DFT results

Calculations on RuWTa₄ (P4/mmm) with GGA-PBEsol yield an energy of formation of -0.22 eV per atom.